DFT results

[TiF7]³⁻(aq), pentagonal-bipyramidal environment, total spin 0 by B3LYP-D4/C-PCM with 12 explicit outer waters (remark: a species often fell apart among outer waters) => mean bond length ⟨Ti–F⟩ 1.961 Å, nHB donated to outer-shell waters 0.00, hydrogen-bond number NHB (donor: outer waters, acceptor: solute) 11